Relaxed structures from a DFT study of interstitial O at the Si core of the Frank partial of vacancy type in SiC (P63mc)

They can include metastable forms and reference structures, such as a clean host or a free molecule. Learned potentials proposed many of the starting structures, and made any amorphous part.

The defect in the dipole's cell (C360OSi360, charge -1, net moment 1 μB), relaxed in r2SCAN:
721
Lattice="15.9459 -19.0004 0.0069 16.0182 19.0004 0.1043 0 0 12.3107" pbc="T T T"
C 15.938 -9.068 0.032
Si 19.473 -8.435 0.046
C 14.193 -6.485 0.047
Si 24.801 -8.041 0.065
C 19.477 -6.55 0.063
Si 15.978 -5.928 0.062
Si 21.232 -5.871 0.069
C 16.022 -4.059 0.092
C 21.242 -4.013 0.08
C 10.704 -3.707 0.064
Si 17.785 -3.438 0.094
Si 12.543 -3.335 0.095
Si 22.98 -3.336 0.076
C 17.853 -1.566 0.123
C 23.052 -1.484 0.091
Si 16.118 -0.934 0.138
Si 21.301 -0.924 0.138
C 8.987 2.865 0.117
C 14.29 3.411 0.148
C 19.499 3.419 0.121
Si 10.732 3.746 0.147
Si 21.266 3.97 0.111
Si 16.031 4.056 0.133
C 10.69 5.605 0.112
Si 7.121 5.747 0.067
C 21.285 5.838 0.089
C 16.011 5.93 0.11
Si 12.46 6.375 0.112
Si 17.775 6.568 0.101
C 7.13 7.654 0.065
C 12.471 8.252 0.095
C 17.771 8.462 0.085
Si 10.663 8.681 0.088
Si 15.995 9.077 0.088
C 10.666 10.561 0.072
C 12.683 -1.51 0.171
Si 10.973 -0.869 0.225
C 16.11 0.93 0.161
C 21.313 0.915 0.19
Si 19.554 1.549 0.162
Si 14.38 1.551 0.187
C 11.036 0.919 0.283
Si 9.217 1.024 0.393
Si 6.354 0.23 1.228
C 7.995 -3.319 1.409
Si 4.457 -2.306 1.429
C 4.494 -0.357 1.358
C 16.797 -16.749 1.489
C 18.626 -14.198 1.528
C 13.247 -14.029 1.517
Si 15.042 -13.483 1.525
C 15.05 -11.564 1.548
C 9.735 -11.096 1.527
Si 13.293 -10.815 1.544
C 7.946 -8.389 1.504
Si 11.514 -8.146 1.542
C 6.164 -5.676 1.482
Si 7.968 -5.226 1.466
C 2.63 -2.902 1.461
Si 24.21 -1.1 1.544
Si 0.804 0.326 1.457
C 25.316 0.413 1.464
C 6.351 2.285 1.483
Si 2.672 2.88 1.482
Si 20.412 -13.517 1.552
C 20.406 -11.587 1.575
Si 18.612 -10.995 1.565
C 18.6 -9.096 1.58
C 13.269 -8.924 1.558
C 23.927 -8.749 1.603
Si 16.831 -8.454 1.577
Si 22.119 -8.308 1.596
C 16.841 -6.566 1.598
C 22.116 -6.443 1.605
C 11.517 -6.263 1.557
Si 18.607 -5.938 1.605
Si 13.336 -5.83 1.588
Si 23.866 -5.721 1.607
C 18.637 -4.067 1.627
C 13.391 -3.982 1.629
C 23.84 -3.91 1.606
Si 15.175 -3.417 1.636
Si 20.387 -3.407 1.628
Si 9.813 -3.011 1.606
Si 25.484 -2.98 1.591
C 29.123 -2.935 1.606
C 30.928 -0.301 1.592
Si 27.234 0.506 1.592
C 27.392 2.524 1.592
Si 29.206 3.03 1.602
Si 8.037 3.308 1.631
C 22.112 3.346 1.648
Si 23.913 3.751 1.572
C 8.032 5.218 1.617
C 23.948 5.621 1.589
C 18.644 5.929 1.639
Si 25.762 6.005 1.619
Si 9.779 6.097 1.643
Si 15.128 6.535 1.646
Si 20.424 6.497 1.627
C 9.8 7.98 1.628
Si 7.985 8.374 1.607
C 15.126 8.422 1.63
C 20.421 8.384 1.616
Si 23.997 8.718 1.613
Si 13.333 8.94 1.63
Si 18.66 9.073 1.62
C 13.324 10.839 1.615
C 18.644 10.974 1.609
Si 11.515 11.295 1.613
Si 22.204 11.412 1.604
Si 16.861 11.632 1.61
C 11.504 13.206 1.609
C 16.843 13.555 1.598
Si 13.223 14.089 1.604
Si 18.64 14.173 1.588
Si 14.983 16.759 1.588
C 15.264 -1.554 1.676
C 20.451 -1.549 1.665
Si 13.54 -0.915 1.707
Si 18.707 -0.937 1.668
C 13.558 0.927 1.737
C 18.686 0.927 1.686
Si 16.953 1.562 1.691
C 11.676 3.322 1.697
C 16.895 3.439 1.67
Si 13.408 3.99 1.683
Si 18.647 4.051 1.66
C 13.372 5.841 1.654
C 9.943 -1.179 1.794
Si 11.821 1.507 1.795
Si 22.191 1.487 1.804
C 8.758 -0.069 2.042
C 7.28 -0.562 2.612
Si 7.178 -2.512 2.904
Si 3.569 0.305 2.934
C 14.056 -16.689 3.035
Si 15.882 -16.096 3.034
Si 8.847 -7.851 3.043
C 8.831 -5.951 3.022
Si 5.312 -4.949 3.014
C 5.345 -3.004 2.977
C 1.729 -0.324 2.983
Si 24.441 1.251 2.954
C 3.592 2.238 3.011
Si 5.407 2.908 3.032
C 15.923 -14.169 3.06
Si 17.719 -13.554 3.07
Si 12.388 -13.296 3.059
C 17.722 -11.635 3.097
C 12.39 -11.379 3.077
Si 15.947 -10.967 3.092
Si 21.267 -10.886 3.123
Si 10.64 -10.569 3.068
C 15.937 -9.071 3.109
C 21.253 -8.999 3.129
C 10.602 -8.676 3.075
Si 14.179 -8.363 3.103
Si 19.474 -8.434 3.125
Si 24.802 -8.043 3.145
C 14.193 -6.485 3.125
C 19.479 -6.548 3.142
C 24.803 -6.176 3.144
Si 15.979 -5.928 3.14
Si 21.235 -5.866 3.146
Si 10.658 -5.572 3.095
Si 26.52 -5.26 3.146
C 10.704 -3.707 3.141
Si 22.989 -3.316 3.14
C 26.487 -3.329 3.139
Si 28.163 -2.328 3.14
C 23.15 -1.425 3.12
C 28.096 -0.274 3.136
Si 29.978 0.356 3.128
C 24.721 3.081 3.107
Si 26.552 3.315 3.135
C 5.388 4.871 3.083
Si 7.121 5.746 3.144
Si 23.085 6.31 3.137
C 7.13 7.653 3.143
C 23.082 8.194 3.147
C 10.666 10.559 3.15
C 21.306 10.843 3.144
Si 19.541 11.583 3.144
C 14.151 13.493 3.143
C 19.529 13.505 3.129
Si 15.931 14.189 3.137
C 15.909 16.117 3.126
Si 17.731 16.751 3.106
C 16.023 -4.059 3.169
C 21.248 -4.003 3.159
Si 17.787 -3.437 3.171
Si 12.542 -3.335 3.172
C 17.853 -1.566 3.201
C 12.681 -1.51 3.248
Si 16.119 -0.934 3.215
Si 21.345 -0.908 3.193
C 16.114 0.931 3.234
Si 19.524 1.546 3.237
C 8.987 2.865 3.195
C 14.29 3.41 3.224
C 19.493 3.419 3.197
Si 10.732 3.746 3.225
Si 21.262 3.974 3.185
Si 16.032 4.056 3.208
C 26.612 5.247 3.154
C 10.69 5.605 3.189
C 21.282 5.842 3.165
C 16.011 5.93 3.186
Si 12.46 6.375 3.189
Si 17.774 6.568 3.176
C 12.471 8.253 3.172
C 17.771 8.462 3.162
Si 10.663 8.68 3.165
Si 21.327 8.948 3.152
Si 15.995 9.077 3.165
C 15.977 10.981 3.152
Si 14.178 11.553 3.152
Si 10.972 -0.869 3.302
C 21.231 0.913 3.28
Si 14.382 1.551 3.262
C 11.035 0.919 3.36
Si 9.217 1.024 3.47
Si 6.353 0.229 4.306
C 4.494 -0.358 4.437
Si 7.968 -5.226 4.543
C 7.995 -3.319 4.487
C 2.629 -2.902 4.54
Si 4.457 -2.307 4.507
Si 0.791 0.324 4.534
C 25.293 0.452 4.538
C 16.79 -16.752 4.567
C 18.623 -14.2 4.605
C 13.241 -14.035 4.595
Si 15.036 -13.487 4.602
Si 20.41 -13.518 4.629
C 15.047 -11.567 4.625
C 9.735 -11.1 4.603
Si 18.611 -10.996 4.642
Si 13.289 -10.821 4.62
C 13.267 -8.927 4.634
C 7.946 -8.389 4.581
Si 11.514 -8.146 4.619
C 11.517 -6.264 4.634
C 6.164 -5.676 4.559
Si 24.217 -1.084 4.646
C 6.351 2.285 4.561
Si 2.668 2.878 4.559
C 20.405 -11.589 4.653
C 18.599 -9.096 4.658
C 23.926 -8.752 4.681
Si 16.83 -8.455 4.654
Si 22.12 -8.308 4.672
C 16.841 -6.567 4.675
C 22.117 -6.442 4.683
Si 18.608 -5.936 4.683
Si 13.336 -5.83 4.665
Si 23.865 -5.713 4.681
C 18.639 -4.065 4.704
C 13.391 -3.982 4.706
C 23.839 -3.897 4.68
Si 15.174 -3.417 4.712
Si 20.391 -3.405 4.703
Si 9.813 -3.011 4.684
Si 25.485 -2.964 4.682
C 29.109 -2.933 4.682
C 20.477 -1.549 4.726
Si 18.719 -0.937 4.737
C 30.901 -0.305 4.667
Si 27.19 0.525 4.65
C 27.378 2.52 4.673
Si 29.192 3.026 4.68
Si 8.038 3.308 4.709
C 16.891 3.439 4.747
C 22.097 3.351 4.726
Si 23.885 3.778 4.655
Si 18.642 4.052 4.733
C 8.032 5.218 4.695
C 23.939 5.637 4.674
C 13.373 5.841 4.731
C 18.642 5.931 4.716
Si 25.759 5.996 4.692
Si 9.779 6.096 4.721
Si 15.128 6.536 4.723
Si 20.42 6.504 4.701
C 9.8 7.979 4.705
Si 7.985 8.372 4.684
C 15.126 8.423 4.707
C 20.42 8.389 4.692
Si 23.997 8.717 4.688
Si 13.332 8.942 4.708
Si 18.659 9.075 4.697
C 13.321 10.842 4.692
C 18.644 10.975 4.686
Si 11.512 11.301 4.686
Si 22.203 11.412 4.681
Si 16.861 11.633 4.688
C 11.496 13.217 4.678
C 16.843 13.555 4.676
Si 13.217 14.092 4.68
Si 18.64 14.173 4.666
Si 14.971 16.757 4.665
C 15.26 -1.553 4.751
Si 13.538 -0.914 4.783
C 13.557 0.927 4.812
C 18.67 0.925 4.769
Si 22.2 1.484 4.821
Si 16.944 1.561 4.771
C 11.676 3.322 4.774
Si 13.408 3.99 4.76
C 9.944 -1.179 4.872
Si 11.821 1.507 4.872
C 8.759 -0.069 5.12
C 7.281 -0.562 5.69
Si 7.178 -2.512 5.982
Si 3.565 0.305 6.011
Si 24.461 1.253 6.031
C 14.047 -16.69 6.112
Si 15.876 -16.098 6.111
C 15.919 -14.171 6.137
Si 17.717 -13.556 6.147
Si 12.386 -13.297 6.137
Si 10.64 -10.569 6.143
Si 8.847 -7.852 6.121
C 8.83 -5.951 6.099
Si 5.313 -4.95 6.092
C 5.345 -3.005 6.055
C 1.719 -0.324 6.059
C 3.591 2.237 6.088
Si 5.406 2.907 6.109
C 17.721 -11.636 6.174
C 12.389 -11.38 6.155
Si 15.945 -10.968 6.169
Si 21.267 -10.886 6.2
C 15.937 -9.072 6.186
C 21.253 -8.999 6.206
C 10.602 -8.676 6.151
Si 14.178 -8.364 6.179
Si 19.474 -8.435 6.202
Si 24.801 -8.044 6.22
C 14.193 -6.486 6.202
C 19.478 -6.549 6.22
C 24.802 -6.177 6.218
Si 15.978 -5.929 6.216
Si 21.234 -5.868 6.223
Si 10.658 -5.572 6.172
Si 26.519 -5.262 6.222
C 16.021 -4.059 6.246
C 21.246 -4.006 6.237
C 10.704 -3.707 6.219
Si 17.784 -3.438 6.246
Si 12.543 -3.335 6.25
Si 22.986 -3.32 6.217
C 26.484 -3.333 6.225
Si 28.152 -2.322 6.22
C 23.144 -1.43 6.206
C 28.057 -0.268 6.216
Si 29.953 0.356 6.208
C 24.707 3.09 6.186
Si 26.544 3.318 6.211
C 5.388 4.871 6.16
C 26.608 5.249 6.232
Si 7.12 5.746 6.222
C 21.276 5.854 6.239
Si 23.077 6.328 6.214
C 7.13 7.652 6.221
C 23.079 8.205 6.225
C 12.472 8.252 6.25
C 17.771 8.463 6.24
Si 10.663 8.679 6.241
Si 21.324 8.952 6.23
Si 15.995 9.078 6.243
C 10.666 10.559 6.224
C 21.305 10.845 6.222
C 15.976 10.981 6.229
Si 14.177 11.554 6.229
Si 19.54 11.584 6.222
C 14.149 13.496 6.22
C 19.529 13.505 6.207
Si 15.929 14.19 6.214
C 15.903 16.119 6.203
Si 17.727 16.751 6.183
C 17.846 -1.567 6.266
C 12.682 -1.51 6.326
Si 16.114 -0.934 6.287
Si 21.343 -0.911 6.264
C 16.103 0.931 6.311
C 21.247 0.914 6.336
Si 19.521 1.548 6.304
Si 14.376 1.551 6.34
C 8.987 2.865 6.273
C 14.289 3.411 6.302
C 19.485 3.422 6.273
Si 10.733 3.746 6.302
Si 21.245 3.99 6.251
Si 16.03 4.057 6.285
C 10.691 5.604 6.267
C 16.011 5.931 6.264
Si 12.461 6.374 6.267
Si 17.774 6.57 6.254
Si 10.973 -0.869 6.38
C 11.037 0.919 6.438
Si 9.218 1.024 6.548
Si 6.353 0.229 7.383
C 4.493 -0.358 7.513
C 16.791 -16.75 7.642
C 6.164 -5.676 7.637
Si 7.969 -5.226 7.621
C 7.996 -3.319 7.565
C 2.629 -2.902 7.616
Si 4.456 -2.307 7.584
Si 0.785 0.326 7.611
C 6.351 2.285 7.638
Si 2.669 2.878 7.635
C 18.625 -14.199 7.682
C 13.239 -14.033 7.673
Si 15.036 -13.486 7.68
Si 20.411 -13.518 7.706
C 15.047 -11.566 7.704
C 20.406 -11.588 7.731
C 9.735 -11.094 7.68
Si 18.611 -10.995 7.718
Si 13.289 -10.819 7.697
C 18.599 -9.097 7.735
C 13.267 -8.926 7.711
Si 16.83 -8.455 7.73
C 7.945 -8.389 7.66
Si 22.119 -8.309 7.75
Si 11.514 -8.146 7.696
C 11.517 -6.263 7.712
Si 13.336 -5.83 7.742
Si 24.198 -1.114 7.743
C 30.885 -0.301 7.746
C 25.248 0.443 7.674
C 27.369 2.523 7.75
Si 23.876 3.815 7.72
C 23.935 5.659 7.746
C 11.502 13.204 7.748
Si 18.639 14.173 7.743
Si 14.967 16.761 7.743
C 23.927 -8.75 7.759
C 16.84 -6.567 7.752
C 22.116 -6.444 7.76
Si 18.605 -5.939 7.76
Si 23.866 -5.723 7.755
C 18.633 -4.069 7.782
C 13.391 -3.981 7.784
C 23.838 -3.912 7.754
Si 15.175 -3.416 7.79
Si 20.382 -3.411 7.776
Si 9.813 -3.011 7.761
Si 25.484 -2.986 7.773
C 29.106 -2.924 7.761
C 15.264 -1.553 7.829
C 20.436 -1.555 7.777
Si 18.695 -0.935 7.802
Si 27.163 0.536 7.759
C 18.658 0.928 7.835
Si 16.936 1.563 7.844
Si 29.19 3.027 7.757
Si 8.038 3.308 7.786
C 16.888 3.441 7.826
C 22.079 3.385 7.792
Si 13.409 3.99 7.839
Si 18.639 4.055 7.812
C 8.032 5.218 7.773
C 13.373 5.841 7.81
C 18.642 5.932 7.795
Si 25.759 6.006 7.768
Si 9.779 6.097 7.798
Si 15.129 6.535 7.802
Si 20.42 6.504 7.782
C 9.8 7.98 7.783
Si 7.985 8.373 7.762
C 15.127 8.421 7.785
C 20.421 8.389 7.773
Si 23.996 8.718 7.768
Si 13.334 8.94 7.785
Si 18.659 9.074 7.776
C 13.323 10.838 7.769
C 18.644 10.975 7.764
Si 11.515 11.294 7.76
Si 22.203 11.412 7.76
Si 16.86 11.633 7.765
C 16.843 13.555 7.753
Si 13.217 14.093 7.757
C 9.944 -1.179 7.949
Si 13.54 -0.914 7.862
C 13.558 0.928 7.893
Si 22.117 1.53 7.885
C 11.677 3.322 7.853
Si 11.821 1.507 7.951
C 8.759 -0.069 8.198
C 7.28 -0.562 8.767
Si 24.253 1.352 8.969
C 5.345 -3.004 9.132
Si 7.178 -2.512 9.059
C 1.723 -0.324 9.132
Si 3.567 0.306 9.086
C 14.061 -16.678 9.186
Si 15.885 -16.093 9.186
C 15.926 -14.165 9.214
Si 17.721 -13.553 9.224
Si 12.391 -13.288 9.216
C 12.39 -11.374 9.233
Si 15.949 -10.963 9.245
Si 10.64 -10.567 9.222
C 10.602 -8.674 9.23
Si 8.847 -7.851 9.199
C 8.831 -5.95 9.177
Si 5.312 -4.949 9.169
C 23.03 -1.491 9.226
C 3.592 2.238 9.165
Si 5.407 2.908 9.186
C 24.709 3.116 9.237
C 5.388 4.871 9.238
C 17.724 -11.634 9.251
Si 21.268 -10.884 9.279
C 15.938 -9.069 9.262
C 21.254 -8.995 9.286
Si 14.179 -8.362 9.256
Si 19.473 -8.436 9.28
Si 24.8 -8.043 9.301
C 19.476 -6.552 9.298
C 14.193 -6.485 9.279
C 24.803 -6.174 9.298
Si 15.978 -5.928 9.294
Si 21.23 -5.872 9.3
Si 10.658 -5.571 9.25
Si 26.532 -5.29 9.292
C 16.022 -4.059 9.324
C 21.237 -4.015 9.315
C 10.704 -3.707 9.296
Si 17.785 -3.437 9.325
C 26.506 -3.376 9.293
Si 12.543 -3.335 9.327
Si 22.972 -3.34 9.282
Si 28.151 -2.32 9.305
Si 21.268 -0.922 9.307
C 28.021 -0.235 9.327
Si 29.948 0.37 9.297
Si 26.554 3.337 9.28
Si 21.25 3.988 9.34
C 26.61 5.26 9.308
C 10.69 5.605 9.345
Si 7.121 5.747 9.299
C 16.012 5.93 9.343
C 21.278 5.85 9.326
Si 23.082 6.319 9.302
Si 12.46 6.374 9.345
Si 17.775 6.568 9.334
C 7.13 7.653 9.298
C 23.081 8.199 9.308
C 12.471 8.252 9.327
C 17.772 8.462 9.318
Si 10.663 8.68 9.319
Si 21.325 8.95 9.31
Si 15.996 9.077 9.321
C 10.666 10.56 9.302
C 21.306 10.843 9.301
C 15.977 10.98 9.307
Si 14.177 11.552 9.306
Si 19.541 11.584 9.3
C 14.149 13.494 9.295
C 19.529 13.505 9.284
Si 15.93 14.189 9.29
C 15.905 16.118 9.277
Si 17.728 16.751 9.259
C 17.853 -1.564 9.35
C 12.683 -1.51 9.404
Si 16.118 -0.933 9.369
C 16.113 0.932 9.395
C 21.193 0.914 9.391
Si 14.381 1.551 9.421
Si 19.49 1.552 9.376
C 8.987 2.865 9.35
C 14.29 3.411 9.381
C 19.485 3.425 9.354
Si 10.732 3.746 9.38
Si 16.031 4.056 9.365
Si 10.974 -0.869 9.458
C 11.036 0.919 9.516
Si 9.217 1.024 9.626
Si 6.354 0.23 10.46
C 7.995 -3.319 10.642
C 4.494 -0.357 10.59
C 16.795 -16.748 10.72
C 7.946 -8.388 10.738
C 6.164 -5.676 10.715
Si 7.968 -5.226 10.699
C 2.629 -2.902 10.693
Si 4.457 -2.306 10.661
Si 0.796 0.327 10.684
C 23.813 0.828 10.73
C 6.351 2.285 10.716
Si 2.671 2.88 10.713
C 18.626 -14.197 10.76
C 13.265 -14.001 10.751
Si 15.053 -13.468 10.757
Si 20.412 -13.517 10.784
C 15.056 -11.554 10.781
C 20.406 -11.587 10.808
C 9.734 -11.096 10.758
Si 18.612 -10.995 10.797
Si 13.295 -10.813 10.774
C 18.599 -9.097 10.813
C 13.269 -8.922 10.789
C 23.927 -8.75 10.837
Si 16.83 -8.454 10.809
Si 22.125 -8.3 10.828
Si 11.514 -8.145 10.774
C 16.84 -6.567 10.83
C 22.128 -6.426 10.838
C 11.517 -6.263 10.79
Si 18.605 -5.938 10.838
Si 13.336 -5.83 10.82
Si 23.882 -5.689 10.836
C 23.879 -3.844 10.835
Si 9.813 -3.011 10.839
Si 25.578 -3.021 10.838
C 29.117 -2.933 10.834
O 25.352 -1.397 10.816
Si 23.77 -0.943 10.798
C 30.909 -0.3 10.816
C 27.438 2.622 10.818
Si 29.234 3.07 10.827
Si 23.905 3.761 10.819
C 23.942 5.625 10.836
Si 25.76 6.005 10.848
Si 7.985 8.373 10.84
Si 23.997 8.719 10.847
C 13.324 10.837 10.847
C 18.644 10.974 10.842
Si 11.516 11.292 10.842
Si 22.204 11.412 10.838
Si 16.861 11.632 10.843
C 11.502 13.201 10.834
C 16.843 13.555 10.83
Si 13.22 14.088 10.833
Si 18.639 14.173 10.82
Si 14.977 16.76 10.817
C 18.634 -4.067 10.86
C 13.391 -3.981 10.862
Si 15.175 -3.417 10.869
Si 20.384 -3.409 10.859
C 15.265 -1.553 10.909
C 20.455 -1.547 10.882
Si 13.541 -0.914 10.94
Si 18.705 -0.936 10.895
C 18.681 0.929 10.933
Si 22.091 1.489 10.917
Si 16.948 1.562 10.934
Si 8.038 3.308 10.864
C 11.676 3.322 10.93
C 22.104 3.338 10.874
C 16.892 3.439 10.906
Si 13.408 3.99 10.917
Si 18.643 4.053 10.895
C 8.032 5.219 10.85
C 13.373 5.841 10.887
C 18.643 5.93 10.875
Si 9.779 6.097 10.876
Si 15.129 6.535 10.88
Si 20.422 6.501 10.865
C 9.8 7.98 10.861
C 15.127 8.421 10.863
C 20.421 8.387 10.852
Si 13.334 8.939 10.863
Si 18.66 9.074 10.854
C 9.944 -1.179 11.027
Si 27.238 0.653 10.966
C 13.558 0.927 10.97
Si 11.821 1.507 11.029
C 8.759 -0.07 11.275
C 7.28 -0.562 11.845
Si 7.178 -2.512 12.137
Si 25.053 1.218 12.062
Si 5.312 -4.949 12.247
C 5.345 -3.004 12.21
C 1.727 -0.323 12.211
Si 3.569 0.306 12.164
C 3.593 2.239 12.243
C 14.067 -16.678 12.264
Si 15.889 -16.09 12.267
C 15.929 -14.163 12.293
Si 17.723 -13.552 12.304
Si 12.406 -13.274 12.292
C 17.725 -11.633 12.33
C 12.397 -11.366 12.311
Si 15.95 -10.962 12.326
Si 10.641 -10.568 12.301
C 10.602 -8.675 12.307
Si 14.179 -8.362 12.335
Si 8.847 -7.851 12.277
C 8.831 -5.95 12.255
Si 10.658 -5.571 12.328
Si 5.407 2.908 12.264
C 24.772 3.055 12.331
C 5.388 4.872 12.316
Si 17.731 16.752 12.337
Si 21.268 -10.883 12.355
C 21.255 -8.995 12.36
C 24.804 -6.171 12.375
Si 26.536 -5.284 12.388
C 26.515 -3.365 12.381
Si 28.185 -2.325 12.378
C 28.163 -0.263 12.4
Si 30.001 0.36 12.37
Si 26.598 3.388 12.372
C 26.628 5.287 12.391
Si 23.086 6.313 12.378
C 23.082 8.195 12.383
Si 21.327 8.949 12.387
C 21.306 10.843 12.378
C 15.977 10.98 12.385
Si 14.178 11.552 12.384
Si 19.541 11.583 12.378
C 14.15 13.493 12.374
C 19.529 13.505 12.362
Si 15.931 14.189 12.368
C 15.908 16.118 12.355
